| crystal | method | remark | result |
|---|---|---|---|
| surface reaction Si(CH3)3(OH)_ads → Si(CH3)2(OH)_ads + CH3_ads over Ru(0001) | harmonic transition-state theory on RPBE//rev-vdW-DF2 | - | log10(k_f/s⁻¹) at 200 °C -1.5; log10(k_f/s⁻¹) at 300 °C 0.7; log10(k_f/s⁻¹) at 400 °C 2.3; log10 of the reverse rate constant in s⁻¹ at 300 °C, per site at unit coverages 0.1; reactive sticking coefficient at 300 °C (log10) -16.9 |
| the reaction MoOF* → MoO* + F* on Mo(110) | harmonic transition-state theory on r²SCAN+rVV10//rev-vdW-DF2 | the same calculation in rev-vdW-DF2 missed its lab check on barriers | log10(k_f/s⁻¹) at 200 °C 4.5; log10(k_f/s⁻¹) at 300 °C 5.9; log10(k_f/s⁻¹) at 400 °C 6.9; log10 of the reverse rate constant in s⁻¹ at 300 °C, per site at unit coverages 9.8 |
| the reaction CCOH* → CCO* + H* on Rh(211) | harmonic transition-state theory on r²SCAN+rVV10//rev-vdW-DF2 | the same calculation in rev-vdW-DF2 missed its lab check on barriers; the slab's lower magnetic state isn't used | log10(k_f/s⁻¹) at 200 °C 2.8; log10(k_f/s⁻¹) at 300 °C 4.7; log10(k_f/s⁻¹) at 400 °C 6.0; log10 of the reverse rate constant in s⁻¹ at 300 °C, per site at unit coverages 1.3 |
| surface reaction CHNH2_ads → NH2_ads + CH_ads over Ir(111) | harmonic transition-state theory on rev-vdW-DF2 | this method missed its lab check on barriers | log10(k_f/s⁻¹) at 200 °C 3.2; log10(k_f/s⁻¹) at 300 °C 5.1; log10(k_f/s⁻¹) at 400 °C 6.5; log10 of the reverse rate constant in s⁻¹ at 300 °C, per site at unit coverages 1.7 |
| elementary step *SiClN(CH3)2 → *SiN(CH3)2 + *Cl on tetragonal-phase MoSi2(110) with mixed Mo/Si termination | harmonic transition-state theory on RPBE//rev-vdW-DF2 | - | log10(k_f/s⁻¹) at 200 °C 10.9; log10(k_f/s⁻¹) at 300 °C 11.5; log10(k_f/s⁻¹) at 400 °C 11.9; log10 of the reverse rate constant in s⁻¹ at 300 °C, per site at unit coverages 12.0 |
| CH2N* dissociation to CH2* + N* on the NiAl(110) surface exposing both Al and Ni | harmonic transition-state theory on r²SCAN+rVV10//rev-vdW-DF2 | the same calculation in rev-vdW-DF2 missed its lab check on barriers | log10(k_f/s⁻¹) at 200 °C -5.9; log10(k_f/s⁻¹) at 300 °C -2.5; log10(k_f/s⁻¹) at 400 °C -0.2; log10 of the reverse rate constant in s⁻¹ at 300 °C, per site at unit coverages 1.0 |